Computed values

Calculations on a defect pair of F at an interstitial site and F at an interstitial site (F_i–F_i) in bixbyite indium oxide (charge -1, spin 1/2, about C1 symmetry, nucleus: F with 3 In at 2.19 to 2.26 Å and 3 O at 2.45 to 2.48 Å, part of the defect, 5.3 Å from the atom with the most spin) with r²SCAN on HSE06 geometries (remark: in a test radical the isotropic part was over 25% off the all-electron value) yield an isotropic ¹⁹F hyperfine coupling constant of 0.48 MHz and a ¹⁹F axial hyperfine parameter (A∥ − a_iso)/2 of 2.50 MHz.
With DD-RSH-CAM, we obtain for interstitial Cr in Si2ON2 (Cmc21) (remark: a lower state may be missing; a charge may not be stable; the carriers may be the host's own; this method missed its lab check) a highest thermodynamically stable charge state of 3 e.
With r2SCAN, we obtain for a F substitutional (FSi) in diamond cubic silicon (Fd-3m) (q = 0, S = 1/2, F displaced from the lattice site, akin to an interstitial–vacancy complex) (remark: rough, as its spin state depends on the k-points) a F off-site displacement Δr of 1.04 Å.
Calculations on an O atom (in C9H17HfN2O3; bonded to O and C; accepting an H bond from O) of the adsorbed product of the step O-Hf(C5H5)(NMe2)2* + O3 → O-Hf(NMe2)2(C5H5O3)* (earlier: HfCp(NMe2)3 binds at O-H and loses NMe2 as HNMe2) on (101) surface of α-cristobalite SiO2 with a single-silanol density of 4.9 nm⁻² (θ = 0.61 nm⁻²) with r²SCAN ΔSCF on r²SCAN+rVV10 geometries (remark: not checked against measurements; the product may have lower forms; less sure, as electrons probably drifted into a level that the hole pulls down) yield an O 1s core-electron binding energy shift (ΔCEBE) relative to O bound to O in an isolated O3 molecule of -2.60 eV and a final-state contribution to the O 1s core-level shift relative to O bonded to O in gas-phase O3 of -1.88 eV.
With LAK on r²SCAN geometries, we obtain for an O atom (bonded to 2 In and 1 Ga; to 2 In and 2 Ga without the defect; 2.96 Å from the defect) at interstitial H (charge +1; as a hydroxyl; nearest metals In at 2.4 Å, In at 2.6 Å, Ga at 2.7 Å, In at 3.1 Å and In at 3.3 Å) in amorphous multicomponent oxide with In, Ga and Zn cations in a mole ratio of 2:2:1 (remark: such values missed their lab check; a learned potential made the glass; includes a lasting rearrangement of the glass) a ¹⁷O NMR quadrupolar coupling parameter C_Q of -4.21 MHz.
Calculations on the surface reaction CH3C(CH2)NC(CH2)N_ads → CH3CCH2_ads + CH2C(N)N_ads at the Ni/Si-terminated (111) surface of NiSi with RPBE//rev-vdW-DF2 (remark: not checked against measurements) yield a ΔrE for separately adsorbed species of -0.83 eV.
Calculations on the isolated neutral W–Au diatomic system (lowest-energy electronic state found) with scalar-relativistic r²SCAN yield a HOMO energy at 1 Å of -5.04 eV, a HOMO energy at 1.1 Å of -5.24 eV, a HOMO energy at 1.2 Å of -5.06 eV, a HOMO energy at 1.3 Å of -4.70 eV, a HOMO energy at 1.4 Å of -4.30 eV and a HOMO energy at 1.5 Å of -3.89 eV.
Calculations on an In atom (bonded to 5 O; to 6 O without the defect; 2.45 Å from the defect) at an O vacancy holding one H (charge +1; as H on metal; the missing O was bonded to 3 In and 1 Zn; nearest metals In at 1.8 Å, In at 2.5 Å, In at 2.8 Å, In at 2.9 Å and Zn at 3.0 Å) in amorphous InGaZnO4 with a low mass density of 5.53 g cm⁻³ with r2SCAN (remark: such values missed their lab check, which had only other elements; a learned potential made the glass; the sign means little, as η is near 1) yield a ¹¹⁵In nuclear quadrupole coupling constant (C_Q) of 268 MHz and an EFG tensor asymmetry of 0.98.
Calculations on InP (F-43m) (under a constant hydrostatic tension of 2 GPa, in shear on (111) along [11-2], other stresses relaxed, stress and strain counted from the hydrostatic state) with PBEsol yield a true shear stress τ at γ = 21% of 3.63 GPa, a true shear stress τ at γ = 24.5% of 3.94 GPa, a true shear stress τ at γ = 28% of 4.18 GPa, a true shear stress τ at γ = 31.5% of 4.34 GPa, a true shear stress τ at γ = 35% of 4.37 GPa and a true shear stress τ at γ = 38.5% of 4.30 GPa.
With LAK on r²SCAN geometries, we obtain for a Zn atom (with a share of the trapped electrons; neighbours O at 1.91, 2.12 and 2.13 Å; nearest metal Zn at 2.39 Å; 4.11 Å from the defect) at interstitial H (charge -1; as a hydroxyl; nearest metals Zn at 2.3 Å, Zn at 2.4 Å, Zn at 2.8 Å, Zn at 2.8 Å and In at 2.8 Å) in amorphous multicomponent oxide with In, Ga and Zn cations in a mole ratio of 5:1:6 (remark: such values missed their lab check; a learned potential made the glass; it may ionize in a larger cell; metals trap two of the electrons, and in HSE06 such forms are almost never as stable as charge +1; includes a lasting rearrangement of the glass) a C_Q (e²qQ/h) of ⁶⁷Zn of -23.7 MHz and an EFG tensor asymmetry of 0.33.
Calculations on C on As's site in zinc-blende AlAs (F-43m) (charge -1) with r2SCAN yield an onsite force constant Φii of the carbon atom along any direction of 14.9 eV/Å².
Calculations on As on the O site (AsO) in beta-gallium oxide (charge +2, spin 1/2, on the O site with 3 Ga at a mean 1.91 Å, about C1 symmetry, nucleus: O with 1 As at 1.83 Å and 2 Ga at 1.93 to 2.13 Å, 1.83 Å from the atom with the most spin) with r²SCAN on HSE06 geometries (remark: this charge is never the stable one) yield a nuclear quadrupole coupling constant of ¹⁷O of -6.43 MHz and an atomic spin population (Voronoi partitioning) of 0.055 electrons.
Calculations on the reaction Ru(tmm)(CO)3* → Ru(tmm)(CO)2* + CO* on Ru(0001) precovered with 1.9 tmm per nm² (1.59 nm² cell, tmm: trimethylenemethane) with harmonic transition-state theory on RPBE//rev-vdW-DF2 (remark: may be too fast, as any rise to the separated fragments isn't counted) yield a lg(k_fwd/s⁻¹) at 200 °C of 12.3, a lg(k_fwd/s⁻¹) at 300 °C of 12.4, a lg(k_fwd/s⁻¹) at 400 °C of 12.4 and a decadic logarithm of the reactive sticking coefficient at 300 °C in the absence of blocking by the layer of -4.5.
With B2GP-PLYP-D3(BJ)//ωB97X-D3(BJ), we obtain for the F⁻ + CFBr⁺ ion-pair channel of gas-phase CF2Br under electron impact (remark: not checked against measurements) an Eth (thermochemical, 0 K) of 10.40 eV.
Calculations on anatase TiO2 with 1 Sn for Ti in 8 formula units ((101) film at -2% biaxial strain, space group Cm, the ideal anatase cell's axes) with PBEsol on r²SCAN+rVV10 geometries (remark: not checked against measurements) yield an a-axis Born effective charge averaged over the Ti atoms of 6.13 e, an average Z*bb(Ti) of 6.53 e, a site-averaged BEC of Ti along c of 5.45 e, an a-axis Born effective charge averaged over the Sn atoms of 4.72 e, an average Z*bb(Sn) of 4.72 e and a site-averaged BEC of Sn along c of 4.80 e.
With PBEsol, we obtain for monoclinic ZrO2, space group P21/c, doped with lead (3.12% of cation sites) and containing 1.56% compensating oxygen vacancies (0 GPa, Zr31PbO63 quasirandom supercell, single configuration) (remark: not checked against measurements) a shortest axis of the pseudocubic unit cell of 5.121 Å, an intermediate pseudocubic lattice parameter of 5.233 Å and a pseudocubic long-axis length of 5.293 Å.
Calculations on polar orthorhombic (Pca21) Hf0.5Zr0.5O2 with Zn on 6.25% of the cation sites and compensating vacancies on 3.12% of the O sites (stress-free, one quasi-random Hf15Zr15Zn2O62 cell, single domain, axis 1 the long one and 3 along the polarization as counted from fluorite) with r²SCAN+rVV10 (remark: not checked against measurements) yield a piezoelectric strain coefficient d33 of -1.2 pm/V, a piezoelectric strain coefficient d31 of -1.1 pm/V, a piezoelectric strain coefficient d32 of -2.5 pm/V, a piezoelectric strain coefficient d15 of 0.2 pm/V, a piezoelectric strain coefficient d24 of 9.9 pm/V and an effective d33,f of a film clamped by its substrate, along c of -2.37 pm/V.
Calculations on the reaction SiHCl3(g) → SiHCl2* + Cl* (dissociative adsorption) at the two atoms of one dimer (bare Ge and bare Ge) on Si(001)-(2×1):H surface, apart from the reacting sites (lateral cell area of 2.36 nm²) with rev-vdW-DF2//r²SCAN+rVV10 (remark: r2SCAN+rVV10 missed its lab check on barriers) yield an Ea (relative to the adsorbed state) of 0.41 eV, a relative energy of the transition state (zero = separated reactants) of 0.02 eV, an activation energy of the reverse reaction of 1.50 eV and an overall reaction barrier, maximum energy rise from any state to a subsequent state of 0.41 eV.
With scalar-relativistic LDA, we obtain for the isolated neutral Ge–Ta diatomic system (spin-polarized (unrestricted), lowest state found) (remark: unlike r2SCAN's) a twice the total spin projection (2S_z) at 1.6 Å of 1, a twice the total spin projection (2S_z) at 1.8 Å of 1, a twice the total spin projection (2S_z) at 2 Å of 1 and a twice the total spin projection (2S_z) at 2.2 Å of 1.
Calculations on the reaction Si-O + HCl → Si-Cl + H-O of one molecule with one Si-O bond in Si27C18O45H54 supercell representing low-k OSG (SiCOH) with 2 terminal methyls per 3 Si (initial state with the molecule adjacent, one site selected for a low TS, site geometry: d(Si–O) = 1.63 Å, ∠Si–O–Si = 140°, neighbors: 3 O + 1 C (attacked Si), 2 Si (leaving O)) with r²SCAN+rVV10 (remark: the glass is a bond-switching model) yield an atoms-in-molecules (AIM) charge on the Si undergoing attack of 3.15 e, a QTAIM charge of the leaving O atom of -1.64 e, a q_Bader(Cl of the molecule) of -0.37 e and a Bader charge on the transferred H atom of 0.35 e.
Calculations on the gas-phase reaction B(CF3)Cl2 → B(CF3)Cl + Cl with r²SCAN-D4//PBE0-D3(BJ) (remark: not checked against measurements) yield a bond dissociation enthalpy (BDE) at 298 K of 498.7 kJ mol⁻¹.
With RPBE at r²SCAN's lattice, we obtain for a defect pair of La on the Al site and H at an interstitial site (La_Al–H_i) in corundum (alumina) (charge -1, C1 symmetry, local vibrational mode: the highest of 3) a harmonic wavenumber for a supercell of 80 lattice sites with single-k-point sampling of 1997 1/cm.
Calculations on the isolated neutral S–Sr diatomic system (for the lowest state found, signed by the polarity of the strontium end) with scalar-relativistic r²SCAN yield a dipole moment at R = 1.1 Å of 1.05 D, a dipole moment at R = 1.2 Å of 1.44 D, a dipole moment at R = 1.3 Å of 1.08 D, a dipole moment at R = 1.4 Å of -1.27 D, a dipole moment at R = 1.5 Å of 0.19 D and a dipole moment at R = 1.6 Å of 1.45 D.
With HSE06 on r²SCAN+rVV10 geometries, we obtain for AlN (wurtzite), Zn content 25% and Ta content 12.5% of cation sites (cell relaxed to zero stress, single Al30Zn12Ta6N48 SQS, lowest-energy polarization inversion path found with no imposed uniformity, 48 f.u.) (remark: not checked against measurements) an energy barrier for polarization reversal of 66.0 meV per formula unit.